Calculated properties

Task: estimate the PBE0-D3(BJ)/SMD//B3LYP-D4 result for Si–Si bond cleavage by water in the Si cluster model SiH2(OH)-SiF3 in the aqueous phase (associative mechanism, in pure water, 3 extra water molecules treated explicitly) (remark: this method missed its lab check).
Answer: Gibbs free energy of the reactant complex relative to the separated reactants at 25 °C 13.8 kJ mol⁻¹, G_rel of the 1st intermediate (adduct, T = 25 °C, referenced to separated reactants) 30.6 kJ mol⁻¹, relative Gibbs energy of the adduct INT2 (25 °C, separated reactants as zero) 47.8 kJ mol⁻¹, Gibbs free energy change ΔG from the free reactants to the 3rd intermediate (bond broken, central atom bearing a new group) at 25 °C 39.7 kJ mol⁻¹ and Gibbs free energy of the product complex relative to the separated reactants at 25 °C -77.6 kJ mol⁻¹

Task: estimate the ωB97M-V//ωB97X-D3(BJ) result for the reaction FeOF(g) → FeF(g) + O(g) (remark: not checked against measurements; unsure, as CCSD(T) disagrees; a ground state's spin is unsure).
Answer: bond dissociation energy (BDE) at 0 K 4.24 eV

Task: estimate the RPBE//rev-vdW-DF2 result for the reaction Rh(C2H4)2(Cp)* + H* → Rh(C2H4)2* + CpH* on Si-terminated MnP-type RhSi(011) (axes b < a < c) (remark: this method puts whole depositions too far uphill).
Answer: Δ_rE for separately adsorbed species -1.59 eV

Task: estimate the PBE0-D3(BJ)//ωB97X-D3(BJ) result for gaseous HfOCl2 (name: dichlorooxohafnium) (remark: not checked against measurements).
Answer: vertical ionization energy 10.79 eV, adiabatic ionization energy 10.14 eV, E(neutral) − E(anion) with both at the neutral equilibrium geometry 2.12 eV, adiabatic electron affinity (EA_a) 2.16 eV and vertical electron detachment energy of the anion 2.33 eV

Q: What does B2GP-PLYP-D3(BJ)//ωB97X-D3(BJ) give for gaseous WO2Me2 (name: dimethyldioxotungsten) (remark: not checked against measurements; spin-contaminated)?
A: The vertical ionization energy is 11.26 eV.

Q: What does transition-state theory on rev-vdW-DF2//r2SCAN+rVV10 give for (cyclopentadienyl)tris(dimethylamido)hafnium adsorbed on a full inhibitor layer of ethanethiol (bound by EtSH + OH* → C2H5S* + H2O; 3.3 per nm²), less one molecule per cell, on amorphous HfO2 with 6.7 OH per nm² (1.19 nm² cell) (remark: not checked against measurements; one patch of a glass that a learned potential made; with estimated vibrations)?
A: The molecular desorption activation energy from the local Arrhenius slope at 250 °C is 0.96 eV, the log10 of the rate coefficient for molecular desorption in s⁻¹ at 150 °C is 7.6, the log10 of the rate coefficient for molecular desorption in s⁻¹ at 250 °C is 9.8 and the log10 of the rate coefficient for molecular desorption in s⁻¹ at 350 °C is 11.3.

Task: estimate the r2SCAN on r2SCAN+rVV10 geometries result for a surface Al atom (bonded to 5 O; 1.4 Å below the adsorbate-free surface's top heavy atom) beside intact adsorbed AlMe on hydroxylated α-Al2O3(0001), with 15.3 bridging OH per nm² (coverage 0.73 per nm²) (remark: at best metastable, as a reacted form is lower; a bond of the surface opens).
Answer: net Bader charge of the aluminum atom in the ground state 2.50 e and net Bader charge of the core-ionized aluminum atom, core-hole charge included 2.92 e

Task: estimate the r2SCAN+rVV10 result for monoclinic (P21/c) Hf0.5Zr0.5O2 with Ti on 12.5% of the cation sites (stress-free, one quasi-random Hf14Zr14Ti4O64 cell).
Answer: average Bader charge of Ti 2.35 e, average Bader charge of Hf 2.72 e, average Bader charge of Zr 2.68 e and average Bader charge of O -1.33 e

Task: estimate the RPBE//rev-vdW-DF2 result for TiF4* + H* -> TiF3* + HF* on N/Ti-terminated TiN (100) (remark: freeing the products takes more than this barrier; a reactant or product has no intact minimum).
Answer: reaction barrier referenced to the separately adsorbed reactants 1.95 eV

Task: estimate the r2SCAN on r2SCAN+rVV10 geometries result for a C atom (in C2H6N; bonded to 3 H and N; C-N 1.47 Å) of the adsorbed product of the step Hf(NMe2)4 → Hf(NMe2)3* + NMe2* on Ru(0001) slab with an ordered (2×2) overlayer of O adatoms in threefold hcp positions (¼ monolayer) (surface coverage 0.99 nm⁻²) (remark: the product may have lower forms).
Answer: net Bader charge of the carbon atom in the ground state 0.36 e, net Bader charge of the core-ionized carbon atom, core-hole charge included -0.79 e and change in adsorbate Bader electron population from the ground state to the core-hole state (overestimates electron transfer) 0.58

Task: estimate the RPBE on r2SCAN geometries result for a single interstitial Ru atom in a-Ru50Ti50 (atom relaxed after insertion at the largest voids, unweighted mean over sites) (remark: the same calculation in r2SCAN missed its lab check; a learned potential made the glass; some hops don't start from their lowest state; the glass settled further at some sites; some hops end in hardly any well; single hops understate the barrier to diffusion).
Answer: energy barrier of the most facile single hop 0.94 eV

Q: What does HSE06 on r2SCAN geometries give for a Ga atom (bonded to 4 O; 2.40 Å from the defect) at an O vacancy holding two H (charge +2; as one H on metal and a hydroxyl; the missing O was bonded to 2 Ga and 1 Zn; nearest metals Ga at 1.8 Å, Ga at 1.9 Å, Zn at 2.1 Å, Ga at 2.5 Å and Ga at 3.7 Å) in a-InGaZnO (In:Ga:Zn = 2:1:1) (remark: such values missed their lab check; a learned potential made the glass)?
A: The ⁷¹Ga C_Q is -11.5 MHz.

Task: estimate the DFT-HSE06 result for the nitrogen-on-oxygen substitutional defect in InGaZnO4 (amorphous, 270 K/ps cooling) (at an O site with original Ga–O bonds of 1.90 and 2.04 Å and In–O bonds of 2.12 and 2.30 Å) (remark: a learned potential made the glass; not checked against measurements, and a related check on crystals missed; one site in one model).
Answer: transition level ε(+1/-1) measured from the VBM 2.02 eV

Task: estimate the transition-state theory on r2SCAN+rVV10 result for the reaction As-Se + H2O → As-OH + H-Se of one molecule with one As-Se bond in As2Se3 in the amorphous state (at one 2.4 Å bond picked as typical, with the attacked As bonded to 3 Se, and the leaving Se to 1 Se and 1 As at an angle of 97° to the bond) (remark: not checked against measurements; a learned potential made the glass; may be several orders of magnitude too high; no tunnelling or back reaction).
Answer: log10 of the rate constant in s⁻¹ from the pre-reaction complex at 25 °C -15.7 and base-10 logarithm of the per-bond reaction rate in s⁻¹ under equilibrium with the gas phase (p = 1 bar, T = 25 °C) -15.7

Task: estimate the HSE06+rVV10 on r2SCAN+rVV10 geometries result for one Fe atom on free-standing monolayer 1H-WSe2 with one Se vacancy in the upper face (where it lands from above, in a periodic sheet of 80 atoms).
Answer: HOMO energy relative to the vacuum level on the atom's side -4.74 eV and lowest unoccupied eigenvalue aligned to the electrostatic vacuum potential on the atom's side -3.85 eV

Task: estimate the ωB97M-V/SMD//B3LYP-D4 result for the Ge–H bond-breaking reaction between the NH2O⁻ anion and the Ge model cluster GeH(GeH3)2-H with water as solvent (direct mechanism with no adduct intermediate, 3 additional explicit waters, etchant concentration 1 mol/L) (remark: this method missed its lab check; ωB97M-V's barriers for Ge and SiGe are far above those from measured etch rates).
Answer: largest free energy barrier at 25 °C measured from the reactants or any preceding minimum 126.0 kJ mol⁻¹, log10 of the Eyring rate constant per bond (s⁻¹) at 25 °C and 1 M etchant -9.3 and base-10 logarithm of the second-order rate constant per bond in L/(mol·s) from the Eyring equation at 25 °C and infinite dilution -9.3

Task: estimate the r2SCAN on HSE06 geometries result for a substitutional yttrium impurity at the silicon site in β-Si3N4 in P63/m, hexagonal (charge +1, spin 1, about Cs symmetry, nucleus: N with 2 Si at 1.78 Å, with the most spin) (remark: in a test radical the isotropic part was over 25% off the all-electron value).
Answer: isotropic part of the nitrogen-14 hyperfine tensor 53.4 MHz and b(¹⁴N) in A∥ = a + 2b -18.0 MHz

Q: What does DFT-r2SCAN give for an O atom (bonded to 4 Zn; 2.91 Å from the defect) at an O vacancy holding one H (charge -1; as H on metal; the missing O was bonded to 2 Ga and 1 Zn; nearest metals Ga at 1.8 Å, Zn at 1.9 Å, Ga at 2.7 Å, Ga at 3.1 Å and Ga at 3.4 Å) in a-InGaZnO (In:Ga:Zn = 1:1:4) (remark: such values missed their lab check; a learned potential made the glass; it may ionize in a larger cell; metals trap two of the electrons, and in HSE06 such forms are almost never as stable as charge +1)?
A: The ¹⁷O quadrupole coupling constant (C_Q) is -2.23 MHz and the electric-field-gradient (EFG) asymmetry η is 0.39.

Task: estimate the r2SCAN+rVV10 result for tetrakis(tert-butoxo)hafnium adsorbed on a full inhibitor layer of ethanol (bound by EtOH → C2H5O* + ½ H2; 6.7 per nm²), less one molecule per cell, on clean (110) surface of tungsten (1.48 nm² surface unit cell) (remark: the reference layer relaxed to a lower form).
Answer: nearest-neighbour distance from the molecule's Hf to inhibitor H 3.48 angstrom, height of the precursor Hf atom above the topmost heavy atom of the undisturbed layer 4.0 angstrom and net molecular charge in the adsorbed state (Bader partitioning) 0.01 e

Q: What does r2SCAN+rVV10 give for one H2O molecule in organosilicate glass (SiCOH) with CH2 as a quarter of its bridges (modelled as Si32C16O48H32) (at one cell's bottleneck, centred 1.75 Å from the nearest atom of the undisturbed glass, closest contact H to O 1.89 Å, at the transition state) (remark: the glass is a bond-switching model)?
A: The 7th highest harmonic vibrational wavenumber of the guest in the rigid glass is 240 cm-1 and the 8th highest harmonic vibrational wavenumber of the guest in the rigid glass is 130 cm-1.

Q: What does PBE0-D3(BJ) give for gaseous Te(NHMe)2?
A: The coordination bond length Te-N, central atom to ligand is 2.001 angstrom, the IAO net atomic charge on the central tellurium atom is 0.61 e and the Bader charge of the central Te atom is 0.92 e.

Task: estimate the rev-vdW-DF2 result for CH2C(CH)N/NiSi(010) (Ni/Si-terminated, axis convention b < a < c).
Answer: net QTAIM charge on the adsorbate -2.23 e, adsorption-induced work function shift Δφ for a surface area of 1.16 nm² per adsorbate -0.41 eV and maximum harmonic vibrational wavenumber of the adsorbate 3139 cm-1

Q: What does ωB97M-V/SMD//B3LYP-D4 with no outer waters give for the aqueous equilibrium [Ga(H2O)6]³⁺ + HS⁻ ⇌ [Ga(HS)(H2O)5]²⁺ + H2O (ligand, in any protonation state: sulfide) (remark: this method missed its lab check; the method's mean absolute error on like measurements is 8.1 log units)?
A: The base-10 logarithm of the binding constant K at 25 °C is 17.8 and the ΔG° of reaction at 25 °C is -101.5 kJ mol⁻¹.

Q: What does rev-vdW-DF2 give for the reaction Rh(MeCp)* → Rh* + (MeCp)* on Rh(111) (remark: this method puts whole depositions too far uphill)?
A: The Δ_rE for separately adsorbed species is 0.17 eV.